Task: estimate the r²SCAN ΔSCF on HSE06 geometries result for an O atom (bonded to 3 Si at 1.80 to 1.86 Å; 4.7 Å from the defect's centre; 4.7 Å into the amorphous SiO2 from the other interface) at an O vacancy (charge +2; 4.6 Å into the amorphous SiO2 from the interface) in a stack of (100)-oriented orthorhombic Hf₀.₅Zr₀.₅O₂ on amorphous SiO₂ (remark: atoms' shifts narrowly missed their lab check; one small model of the interface; the alloy is an ordered stand-in; atoms move off their sites; not converged with the cell's size).
Answer: core-level O 1s binding-energy shift (relative to the same atom without the defect) 2.66 eV

Task: estimate the RPBE//rev-vdW-DF2 result for adsorbed SiH₃N(CH₃)₂ on the Si-terminated (110) surface of Mo₃Si at a preadsorbed Si coverage of 8.9 atoms nm⁻² (supercell area of 1.35 nm²) (remark: the same calculation in rev-vdW-DF2 missed its lab check on clean surfaces; it binds differently on the clean surface).
Answer: change in adsorption energy from the clean surface (positive if weaker) 1.33 eV

Task: estimate the r²SCAN ΔSCF on r²SCAN+rVV10 geometries result for a C atom (bonded to 3 H and C; one of 8 alike) of intact adsorbed Ti(OiPr)4 on hydroxylated monoclinic HfO2(-111), with 2.3 terminal OH and 2.3 bridging OH per nm² (coverage 0.57 per nm²) (remark: not checked against measurements).
Answer: core-level C 1s binding-energy shift (relative to C bonded to 3 H and C in gaseous Ti(OiPr)4) -0.44 eV, initial-state part of the C 1s shift (relative to C bonded to 3 H and C in gaseous Ti(OiPr)4) 0.47 eV and final-state (screening) part of the C 1s shift (relative to C bonded to 3 H and C in gaseous Ti(OiPr)4) -0.91 eV

Task: estimate the r2SCAN meta-GGA result for a Ga atom (neighbours O at 1.83, 1.84, 1.85 and 1.89 Å; nearest metal Ga at 3.03 Å; 5.36 Å from the defect) at an O vacancy holding one H (charge 0; as H on metal; the missing O was bonded to 1 In and 3 Ga; nearest metals Ga at 1.4 Å, Ga at 2.2 Å, In at 2.3 Å, Ga at 2.7 Å and Ga at 3.3 Å) in amorphous InGaO_x (In/Ga = 1/2) (remark: a learned potential made the glass; it may ionize in a larger cell; this form is never the stable one in HSE06).
Answer: net s spin on the atom (in its PAW sphere) 0.006 electrons, net p spin on the atom (in its PAW sphere) 0.004 electrons and net d spin on the atom (in its PAW sphere) 0.001 electrons

Task: estimate the harmonic transition-state theory on RPBE//rev-vdW-DF2 result for the reaction HI* → H* + I* on Rh(111) precovered with 1.3 hfac per nm² (1.57 nm² cell, hfac: hexafluoroacetylacetonate) (remark: the saddle is mainly another motion than the bond's breaking).
Answer: log10 of the forward rate constant in s⁻¹ (200 °C) 11.2, log10 of the forward rate constant in s⁻¹ (300 °C) 11.5, log10 of the forward rate constant in s⁻¹ (400 °C) 11.7 and log10 of the backward rate constant in s⁻¹ (300 °C, per site at unit coverages) -2.9

Q: What does BEEF-vdW on rev-vdW-DF2 geometries give for an ordered monolayer of the alcohol C4H10O (R-OH → RO* + H*, R = butyl, H* on a surface anion) on clean AlN(101̄0) (packing density 3.24 molecules/nm², 1 per supercell) (remark: not checked against measurements)?
A: The reaction energy per molecule (from the uncoated surface and the gas, negative if favourable) is -3.31 eV.

Task: estimate the HSE06 on r²SCAN geometries result for an O atom (bonded to 3 In; to 2 In and 1 Zn without the defect; 2.02 Å from the defect) at interstitial H (charge +1; as a hydroxyl; nearest metals In at 2.6 Å, Zn at 2.6 Å, In at 2.7 Å, In at 2.7 Å and In at 3.0 Å) in amorphous InZnO_x (In/Zn = 2/1) (remark: such values missed their lab check; a learned potential made the glass; includes a lasting rearrangement of the glass).
Answer: quadrupole coupling C_Q of ¹⁷O 3.72 MHz

Task: estimate the r2SCAN meta-GGA result for a platinum interstitial in molybdenum mononitride (#62) (remark: not checked against measurements; the perfect host can distort, which makes this less sure; it pushes an atom of N off its site).
Answer: solution energy (against bulk Pt) 8.10 eV

Task: estimate the PBEsol on HSE06 geometries result for Ge on Y's site next to interstitial O in cubic Y2O3 (Ia-3) (charge 0, spin 1/2, on the Y site with 6 O at a mean 2.28 Å, about C1 symmetry, nucleus: O with 1 Ge at 1.75 Å and 3 Y at 2.43 to 3.03 Å, 2.19 Å from the atom with the most spin) (remark: this charge is never the stable one).
Answer: isotropic ¹⁷O hyperfine coupling a -99.8 MHz, axial ¹⁷O hyperfine coupling b (A∥ = a + 2b) -28.2 MHz, quadrupole coupling eQVzz/h of ¹⁷O -6.44 MHz and net spin on the atom (in its Voronoi cell) 0.185 electrons

Task: estimate the r²SCAN on r²SCAN+rVV10 geometries result for a surface Ga atom (bonded to 3 F and 3 O; 1.5 Å below the adsorbate-free surface's top heavy atom) beside reacted HfCl4 (split into Cl3Hf (on F and Ga) and Cl (on Ga)) on fluorinated β-Ga₂O₃(010), 2.9/nm² terminal F and 8.7/nm² bridging F (θ = 0.73 nm⁻²) (remark: the surface is metastable, as it has a lower form; other products may be lower).
Answer: Bader charge of Ga (ground state) 2.08 e and Bader charge of Ga (with the core hole, counting its charge) 2.52 e

Q: What does DFT (PBEsol) give for Zn_1 on Ru(101̄0)?
A: The distance to the nearest Ru atom (at the easiest hop's saddle) is 2.44 Å, the height above the clean surface's outermost atom (at the easiest hop's saddle) is 1.63 Å, the Bader charge (at the easiest hop's saddle) is 0.21 e and the magnitude of its Hirshfeld spin moment (at the easiest hop's saddle) is 0.00 μB.

Task: estimate the TASK on r²SCAN+rVV10 geometries result for WSe₂ (2H polytype, P63/mmc) containing 6.7×10²⁰ Mn atoms per cm³ on 4.17% of its W lattice sites (bulk vdW solid, neutral dopant array, undoped-host lattice parameters from r2SCAN+rVV10, site point group mm2, SOC off) (remark: not checked against measurements; another form is close in energy, and other methods may prefer it).
Answer: magnetic moment per dopant 1 μB, magnetic moment on Mn 3.01 μB and magnetic moment on Mn's neighbors -0.65 μB

Q: What does rev-vdW-DF2 give for the band of the skeletal bend at CH bonded to two C and Ru (mixed with the bend of CH bonded to two C and Ru; skeletal bend at Ru bonded to five C and four W; the higher in wavenumber of 2 such; 2 modes per cell) at the reacting site after the step RuCp2 → Ru(C5H5)* + C5H5* on pristine W(110) (1.1 nm² surface cell) (remark: not checked against measurements; the product may have lower forms)?
A: The infrared intensity (per cell, field normal to the surface) is 0.3 km/mol.

Q: What does PBEsol on r²SCAN geometries give for the recoil ejection of HF from the surface of α-cristobalite SiO₂(101) slab with F coverage 4.9 nm⁻² and 4.9 nm⁻² of additional HF (HF kicked as a whole along the outward surface normal, no covalent bonds to the surface, F 1.21 Å below the highest atom, 1.63 nm² cell, 0 K) (remark: not checked against measurements)?
A: The frozen-atom removal energy (to take neutral HF far away with every atom frozen) is 1.08 eV.

Q: What does RPBE on r²SCAN geometries give for Ge impurity in zirconium diboride (#191) (chemical potentials bounded by the elemental phases or spontaneous vacancy formation, competing compounds not considered) (remark: the same calculation in r2SCAN missed its lab check; may not be converged with the cell's size; this route is in doubt)?
A: The equilibrium activation energy of diffusion by Zr vacancies, from its most stable site (Zr-rich) is 12.94 eV and the equilibrium activation energy of diffusion by Zr vacancies, from its most stable site (B-rich) is 5.75 eV.

Q: What does r2SCAN meta-GGA give for nickel disilicide (#225) (fluorite, sheared on the (001) plane in the [100] direction, all other stresses relaxed to zero)?
A: The distance between the Si-Si neighbours that the load stretches most (at 17.5% shear strain) is 2.882 Å, the distance between the Si-Si neighbours that the load stretches most (at 19.2% shear strain) is 2.921 Å, the distance between the Si-Si neighbours that the load stretches most (at 20.1% shear strain) is 2.942 Å, the distance between the Si-Si neighbours that the load stretches most (at 21% shear strain) is 2.962 Å, the distance between the Si-Si neighbours that the load stretches most (at 24.5% shear strain) is 3.032 Å and the distance between the Si-Si neighbours that the load stretches most (at 28% shear strain) is 3.104 Å.

Q: What does r2SCAN meta-GGA give for an O atom (bonded to 1 In, 1 Ga and 1 Zn at 1.84 to 2.03 Å) in amorphous In-Ga-Zn oxide (In:Ga:Zn = 4:1:1) (defect-free, quenched sample 6) (remark: such values missed their lab check; a learned potential made the glass)?
A: The quadrupole coupling C_Q of ¹⁷O is 4.26 MHz and the field-gradient asymmetry η is 0.62.

Q: What does G0W0@ωB97X-D3(BJ)//ωB97X-D3(BJ) give for gaseous GeMe2Br (name: bromodimethylgermanium) (remark: not checked against measurements)?
A: The binding energy of occupied level 13 (counted from the highest, with levels of like energy grouped) is 22.6 eV, the binding energy of occupied level 14 (counted from the highest, with levels of like energy grouped) is 23.0 eV and the binding energy of occupied level 15 (counted from the highest, with levels of like energy grouped) is 23.7 eV.

Q: What does rev-vdW-DF2 give for Ir(CO)₃ adsorbed on the Ir(111) surface precovered with 6.2 × 10^14 CH₃C/cm² (supercell area of 1.61 nm²)?
A: The shortest bond from adsorbate Ir to surface Ir is 2.53 Å, the shortest bond from adsorbate C to surface Ir is 1.96 Å, the longest Ir-C bond length within the adsorbate is 2.11 Å and the longest C-O bond length within the adsorbate is 1.20 Å.

Task: estimate the PBE0-D3(BJ)//ωB97X-D3(BJ) result for the protonolysis reaction RuOF₄(g) + H₂O₂(g) → RuO(OOH)F₃(g) + HF(g) (remark: the same calculation in ωB97M-V missed its lab check on transition metals' reaction enthalpies).
Answer: reaction enthalpy at 298 K -68.1 kJ/mol

Q: What does ωB97M-V//ωB97X-D3(BJ) give for the gas-phase dissociation ScCp2(SiH3)⁻ → ScCp(SiH3) + Cp⁻ (remark: not checked against measurements)?
A: The dissociation energy at 0 K is 3.37 eV.

Task: estimate the r²SCAN-D4/SMD//B3LYP-D4 result for Si–N bond rupture upon HF attack on the silicon nitride model compound Si(OH)₃-NHSiH₃ in aqueous media (1 M etchant, 6 more waters treated explicitly, associative channel) (remark: this method missed its lab check; ωB97M-V's Si-N barriers are far below those from measured etch rates).
Answer: Gibbs energy barrier at 25 °C (largest rise from the reactants or any minimum reached first) 41.2 kJ/mol and log10 of the Eyring rate per bond in s⁻¹ (25 °C, 1 mol/L of etchant) 5.6

Task: estimate the LAK on r²SCAN geometries result for an O vacancy holding one H (charge 0; as H on metal; the missing O was bonded to 2 Ga; nearest metals Ga at 1.7 Å, Ga at 2.1 Å, Ga at 2.7 Å, Zn at 2.8 Å and Zn at 3.1 Å) in amorphous In-Ga-Zn oxide (In:Ga:Zn = 1:4:1) (remark: not checked against measurements; a learned potential made the glass; it may ionize in a larger cell; this form is never the stable one in HSE06).
Answer: standard deviation of the whole ESR pattern from In, Ga and H hyperfine splittings 71.4 mT, standard deviation of the whole ESR pattern from In, Ga and H hyperfine splittings (without the nucleus that adds most) 35.2 mT and participation ratio of the spin (as a share of a cell of about 170 atoms) 0.052

Task: estimate the LC-ωPBE-D3(BJ)/SMD//B3LYP-D4 result for the splitting of the Ti–N bond of TiF₃-NHTi(OH)₃ (a molecular model of the oxidised surface of titanium nitride) on reaction with HF in water (extra explicit waters: 3, etchant: 1 M, path: new group binds to the metal first) (remark: this method missed its lab check; the metal has fewer neighbors than in many solids, so may react far more easily than its film; the metal may hold too few waters; ωB97M-V's barriers on metals are below measured ones; forms with a further bridge, which can be much lower, were left out).
Answer: Gibbs energy barrier at 25 °C (largest rise from the reactants or any minimum reached first) 38.2 kJ/mol and log10 of the Eyring rate per bond in s⁻¹ (25 °C, 1 mol/L of etchant) 6.1